Computed values

- Sr₂CrN₃ in P1̄, self-localized electron: r2SCAN (remark: no self-trapped carrier was found) stabilisation energy of the self-trapped state 0.00 eV
- ordered Ga₀.₅Al₀.₅P in R3m, Al vacancy defect: r²SCAN with HSE06 band edges (3+/1+) transition level above the valence band 0.67 eV, (3+/1+) transition level below the conduction band 1.59 eV, (2-/3-) triple acceptor level above the valence band 1.58 eV, (2-/3-) triple acceptor level below the conduction band 0.68 eV